compound; system; functional; remark; result
SiO2 (amorphous, ordinary density, from bond switching); one He atom, passing through a ring of 7 Si and 7 O at one periodic cell's bottleneck, centred 2.42 Å from the nearest atom of the undisturbed structure, closest contact 2.46 Å between He of the gas and O of the glass; r²SCAN+rVV10; "this method missed its lab check on average over such films; the glass is a bond-switching model"; "barrier to permeation (highest point of the easiest path through the glass, relative to the free gas) 0.09 eV; barrier to diffusion (highest point of the easiest path through the glass, relative to the lowest site) 0.12 eV; zero-point correction to the barrier to permeation 0.04 eV"
sp²-bonded a-BN; one Xe atom, passing through a ring of 7 B and 7 N at one periodic cell's bottleneck, centred 0.94 Å from the nearest atom of the undisturbed structure, closest contact 2.58 Å between Xe of the gas and N of the glass; rev-vdW-DF2 on r²SCAN+rVV10 geometries; "not checked against measurements; the glass is a bond-switching model; bonds of the glass change"; "barrier to permeation (highest point of the easiest path through the glass, relative to the free gas) 6.99 eV; barrier to diffusion (highest point of the easiest path through the glass, relative to the lowest site) 7.40 eV"
amorphous hydrogenated carbon (a-C:H) containing 36 at.% hydrogen (C96H54 model); one Ar atom, at the bottleneck of one cell, 21-membered C ring, centered 1.32 Å from the nearest atom of the unperturbed glass, shortest contact Ar–H 2.17 Å; r²SCAN+rVV10; "not checked against measurements; the glass is a bond-switching model"; "barrier to permeation (highest point of the easiest path through the glass, relative to the free gas) 1.72 eV; barrier to diffusion (highest point of the easiest path through the glass, relative to the lowest site) 2.05 eV; zero-point correction to the barrier to permeation 0.03 eV"
a-MgSiO3; one H2 molecule, bottleneck geometry for a single cell: centre to nearest atom of the empty glass 1.74 Å, ring composition 1 Mg, 4 Si and 5 O, shortest guest–glass separation H···O 2.10 Å; rev-vdW-DF2 on r²SCAN+rVV10 geometries; "not checked against measurements; a learned potential made the glass"; "barrier to permeation (highest point of the easiest path through the glass, relative to the free gas) 1.36 eV; barrier to diffusion (highest point of the easiest path through the glass, relative to the lowest site) 1.44 eV"
a-SiOCN (11 at.% H, Si40O40N18C10H14 supercell); one He atom, bottleneck geometry for a single cell: centre to nearest atom of the empty glass 1.76 Å, ring composition 7 Si, 2 N and 5 O, shortest guest–glass separation He···O 2.18 Å; r²SCAN on r²SCAN+rVV10 geometries; "not checked against measurements; the glass is a bond-switching model"; "barrier to permeation (highest point of the easiest path through the glass, relative to the free gas) 0.68 eV; barrier to diffusion (highest point of the easiest path through the glass, relative to the lowest site) 0.68 eV"
organosilicate glass (SiCOH) with one methyl group to each Si (modelled as Si22C22O33H66); one N2 molecule, at one cell's bottleneck, centred 1.81 Å from the nearest atom of the undisturbed glass, closest contact N to H 2.46 Å; PBE0-D3(BJ) on r²SCAN+rVV10 geometries; "not checked against measurements; the glass is a bond-switching model; one of the path's saddles is unconfirmed, so the barrier may be too low"; "barrier to permeation (highest point of the easiest path through the glass, relative to the free gas) 0.21 eV; barrier to diffusion (highest point of the easiest path through the glass, relative to the lowest site) 0.41 eV"
hydrogenated amorphous silicon, with 10% H (modelled as H12Si108); one HF molecule, at one cell's bottleneck, in a ring of 10 Si atoms, centred 2.02 Å from the nearest atom of the undisturbed glass, closest contact H to Si 2.22 Å; r²SCAN on r²SCAN+rVV10 geometries; "not checked against measurements; a learned potential made the glass; bonds of the glass change; for the intact gas, which may also react with the glass; another electronic state may be lower; one of the path's saddles is unconfirmed, so the barrier may be too low"; "barrier to permeation (highest point of the easiest path through the glass, relative to the free gas) 2.49 eV; barrier to diffusion (highest point of the easiest path through the glass, relative to the lowest site) 2.71 eV"
a-SiCN:H with 21 at.% H (modeled as Si46N32C26H28); one HF molecule; r²SCAN+rVV10; "not checked against measurements; the glass is a bond-switching model; for the intact gas, which may also react with the glass; may be too low, as a cell with no path isn't counted; in some cells the gas reacts beyond the saddle, or one of the path's saddles is unconfirmed, so the barrier may be too low"; "barrier to permeation (highest point of the easiest path through the glass, relative to the free gas, median over 3 cells) 0.33 eV; barrier to permeation with zero-point energy (highest point of the easiest path through the glass, relative to the free gas, median over 3 cells) 0.39 eV; barrier to diffusion (highest point of the easiest path through the glass, relative to the lowest site, median over 3 cells) 1.11 eV; barrier to diffusion with zero-point energy (highest point of the easiest path through the glass, relative to the lowest site, median over 3 cells) 1.10 eV"
a-HfAl2O5; one He atom, bottleneck in one glass cell, ring composition 4 Al + 4 O, center-to-nearest-atom distance 1.26 Å in the unperturbed host, shortest contact r(He···Al) = 1.84 Å; r²SCAN+rVV10; "not checked against measurements; a learned potential made the glass; bonds of the glass change"; "barrier to permeation (highest point of the easiest path through the glass, relative to the free gas) 2.11 eV; barrier to diffusion (highest point of the easiest path through the glass, relative to the lowest site) 1.85 eV; zero-point correction to the barrier to permeation 0.09 eV"
organosilicate glass (SiCOH) in porous form (methyl:Si = 2:3, cell formula Si27C18O45H54); one Cl2 molecule, one amorphous cell, at the diffusion path's bottleneck, nearest atom 2.71 Å from its center in the gas-free matrix, minimum penetrant–matrix distance Cl–H 2.78 Å; r²SCAN on r²SCAN+rVV10 geometries; "not checked against measurements; the glass is a bond-switching model; for the intact gas, which may also react with the glass; what the saddle joins is unconfirmed; the barrier is only a lower bound for its path"; "barrier to permeation (highest point of the easiest path through the glass, relative to the free gas) 0.00 eV; barrier to diffusion (highest point of the easiest path through the glass, relative to the lowest site) 0.19 eV"
amorphous SiO2 containing one OH for every six silicon atoms (simulated as Si36O75H6); one HCl molecule, passing through a ring of 7 Si and 7 O at one periodic cell's bottleneck, centred 2 Å from the nearest atom of the undisturbed structure, closest contact 1.82 Å between H of the gas and O of the glass; PBE0-D3(BJ) on r²SCAN+rVV10 geometries; "not checked against measurements; the glass is a bond-switching model; a lower path may be missing"; "barrier to permeation (highest point of the easiest path through the glass, relative to the free gas) 1.50 eV; barrier to diffusion (highest point of the easiest path through the glass, relative to the lowest site) 1.97 eV"
Si32P4O74 supercell representing PSG with Si/P = 8; one Ne atom; PBE0-D3(BJ) on r²SCAN+rVV10 geometries; "not checked against measurements; the glass is a bond-switching model; in some cells the top is approximate, as no saddle converged"; "barrier to permeation (highest point of the easiest path through the glass, relative to the free gas, median over 5 cells) 0.40 eV; barrier to diffusion (highest point of the easiest path through the glass, relative to the lowest site, median over 5 cells) 0.49 eV"